Simulation summary

compound; case; method; remark; result
surface reaction CCHCHCCHC_ads → CCHCHC_ads + CHC_ads over Rh(111); -; RPBE//rev-vdW-DF2; not checked against measurements; reaction energy (each species adsorbed separately) 0.28 eV
BH* + * → B* + H* on Cu(111), with * a surface site; -; rev-vdW-DF2; not checked against measurements; reaction energy (each species adsorbed separately) 0.96 eV
Mo(NH2)F5* dissociation to Mo(NH)F5* and H* on the Mo/N termination of β-Mo2N(001); -; optB88-vdW//rev-vdW-DF2; this method puts whole depositions too far uphill; reaction energy (each species adsorbed separately) 0.01 eV
surface reaction BHCl2_ads → BHCl_ads + Cl_ads on single-crystal W(110); -; rev-vdW-DF2; not checked against measurements; reaction energy (each species adsorbed separately) -0.88 eV
bare ruthenium(0001); "reaction Ru(chd)(CO)3 → Ru(chd)(CO)2* + CO* (Ru(chd)(CO)3 = tricarbonyl(1,3-cyclohexadiene)ruthenium) at a full inhibitor layer of (dimethylamino)trimethylsilane (bound by SiMe3(NMe2) → SiC5H14N* + ½ H2; 1.9 per nm²), 1.57 nm² supercell"; r2SCAN+rVV10; "not checked against measurements; the inhibitors move aside, over an unknown barrier"; reaction energy (from the separated reactants to the adsorbed products) -3.23 eV
the reaction Mo(cyclo[CCHCHCHCHCH])(C6H6)* → Mo(C6H6)* + cyclo[CCHCHCHCHCH]* on Mo(111); -; RPBE//rev-vdW-DF2; this method puts whole depositions too far uphill; reaction energy (each species adsorbed separately) -0.56 eV
surface reaction BH2Cl_ads → BHCl_ads + H_ads on single-crystal Ni(111); -; RPBE//rev-vdW-DF2; not checked against measurements; reaction energy (each species adsorbed separately) -0.37 eV
α-cristobalite SiO2(101) with a surface NH2 density of 4.9 nm⁻²; reaction N-H* + HfCl4 → N-HfCl3* + HCl, 1.63 nm² supercell; HSE06-D3(BJ)//r2SCAN+rVV10; "not checked against measurements; the slab has a lower form; the surface is metastable, as it has a lower form"; "reaction energy (from the separated reactants to the adsorbed products) -0.69 eV; reaction energy (from the separated reactants to the separated products) -0.38 eV; desorption energy of the gaseous product 0.32 eV"
the reaction Si2H6* + Cl* → SiH3SiH2* + HCl* on Ru/Si-terminated CsCl-type RuSi(110); -; r2SCAN+rVV10//rev-vdW-DF2; "not checked against measurements; an adsorbate has partly split; a bond is so stretched that an adsorbate may be little more than its pieces"; reaction energy (each species adsorbed separately) 0.93 eV
the reaction Al(acac)(CH3)* → Al(CH3)* + acac* on Al/Rh-terminated RhAl(110); acac: acetylacetonate; rev-vdW-DF2; this method puts whole depositions too far uphill; reaction energy (each species adsorbed separately) 0.87 eV
TiHBr3* + H* → TiBr3* + H2* on γ-TiAl(110) (Al termination); -; rev-vdW-DF2; this method puts whole depositions too far uphill; reaction energy (each species adsorbed separately) 1.04 eV
carbon-depositing step CCCC* → CCC* + C* on mixed aluminum/scandium-terminated Al3Sc(111); -; optB88-vdW//rev-vdW-DF2; "not checked against measurements; an adsorbed atom has sunk below the surface"; reaction energy (each species adsorbed separately) -0.70 eV
amorphous Al2O3 with 7.2 OH per nm²; reaction O-H* + PH2(tBu) → O-PH(tBu)* + H2 (PH2(tBu) = (tert-butyl)phosphine), 1.11 nm² cell; HSE06-D3(BJ)//r2SCAN+rVV10; "not checked against measurements; one patch of a glass that a learned potential made; the slab has a lower form"; "reaction energy (from the separated reactants to the adsorbed products) -0.58 eV; reaction energy (from the separated reactants to the separated products) -0.50 eV; desorption energy of the gaseous product 0.08 eV"
H-terminated Si(100)-(2×1) (one H per dimer atom); "etch step (*O)(*Si)(*SiH)SiH + H(g) → (*Si)(*SiH)SiH2 + *O• (H• breaking the Si-O back bond, from the Si side; O inserted in one of its back bonds), 1.18 nm² surface cell"; rev-vdW-DF2//r2SCAN+rVV10; "not checked against measurements; other bonds change too"; reaction energy (from the separated reactants to the product) -0.62 eV
*BH3 + *F → *BH2 + *HF on Ir(211); -; RPBE//rev-vdW-DF2; not checked against measurements; reaction energy (each species adsorbed separately) -0.07 eV
hydroxylated monoclinic ZrO2(-111) with 4.5 bridging OH nm⁻²; "reaction O-H* + Ru(EtCp)2 → O-Ru(EtCp)* + EtCpH (Ru(EtCp)2 = bis(ethylcyclopentadienyl)ruthenium) at a full inhibitor layer of butanethiol (bound by BuSH + OH* → C4H9S* + H2O; 3.0 per nm²), less one molecule per cell,, 1.33 nm² supercell"; rev-vdW-DF2//r2SCAN+rVV10; "not checked against measurements; other bonds change too"; "reaction energy (from the separated reactants to the adsorbed products) 1.24 eV; reaction energy (from the separated reactants to the separated products) 1.18 eV"